r2SCAN meta-GGA predicts that Ni4H (P-43m) has a net spin moment of 0.47 μB/atom. r²SCAN+rVV10 predicts that Ir3TeBr7 (R3m) has a net spin moment of 0.00 μB/atom. r²SCAN+U predicts that FeH2B2O5 (Cm) has a net spin moment of 0.00 μB/atom. r2SCAN meta-GGA predicts that TlAuS2 (Imma) has a net spin moment of 0.00 μB/atom. r2SCAN meta-GGA gives AlThGe (I41md) a net spin moment of 0.00 μB/atom. DFT (PBEsol) predicts that fluorite-type Ga2Pt (Fm-3m) has a net spin moment of 0.00 μB/atom. r2SCAN meta-GGA predicts that rocksalt lithium chloride has a net spin moment of 0.00 μB/atom. r2SCAN meta-GGA gives In3Au2CuHf3 (I-4m2) a net spin moment of 0.00 μB/atom. r2SCAN meta-GGA predicts that WTa2TiN4 (P-6m2) (remark: the magnetic order is undecided) has a net spin moment of 0.00 μB/atom. DFT (PBE) gives Ru9Ta5Ti4 (P-3m1) a net spin moment of 0.00 μB/atom. DFT (PBE) predicts that LuPbRbF6 (Cmc21) has a net spin moment of 0.00 μB/atom. r2SCAN meta-GGA gives Be5ZnO6 (Pmn21) a net spin moment of 0.00 μB/atom. r2SCAN meta-GGA predicts that LiLa2MnO6 (P-1) (remark: the magnetic order is undecided) has a net spin moment of 0.20 μB/atom. DFT (PBE) gives CoLaC2 (Amm2) a net spin moment of 0.00 μB/atom. r2SCAN meta-GGA predicts that PtPd2Fe3 (Pmmm) has a net spin moment of 1.72 μB/atom. r2SCAN meta-GGA predicts that K2IrClF5 (Cmcm) has a net spin moment of 0.00 μB/atom. r²SCAN+U gives TiCrCs2Cl6 (C2) a net spin moment of 0.00 μB/atom. DFT (PBE) predicts that Cu2TlO4 (I41/a) has a net spin moment of 0.00 μB/atom. r2SCAN meta-GGA predicts that IrReB2 (P-6m2) has a net spin moment of 0.00 μB/atom. r²SCAN+rVV10 predicts that PtRb2I4 (P4/mmm) has a net spin moment of 0.00 μB/atom. r2SCAN meta-GGA gives ZrULi4N4 (P2/m) a net spin moment of 0.00 μB/atom. r2SCAN meta-GGA predicts that barium metasilicate (I-4) has a net spin moment of 0.00 μB/atom. r²SCANh predicts that MoBe2ZnN4 (P-42m) has a net spin moment of 0.00 μB/atom. r²SCAN+U predicts that Fe2GeO5 (P1) has a net spin moment of 0.62 μB/atom. rVV10 predicts that SiHBr3·H2O (P1) has a net spin moment of 0.00 μB/atom. r2SCAN meta-GGA predicts that Zn2Ni3B (Immm) has a net spin moment of 0.00 μB/atom. r²SCAN+D4 gives AsBr3Cl4 (P21212) a net spin moment of 0.00 μB/atom. r2SCAN meta-GGA gives epsilon-SnAg3 (Pmmn) a net spin moment of 0.00 μB/atom. r2SCAN meta-GGA gives GdPdP (Pnma) a net spin moment of 2.34 μB/atom. r2SCAN meta-GGA gives Heusler Ni2LiGe a net spin moment of 0.00 μB/atom. DFT (PBE) gives SrKSb (P63/mmc) a net spin moment of 0.00 μB/atom. r²SCAN+D4 predicts that NbYSe2Br5 (F222) has a net spin moment of 0.00 μB/atom.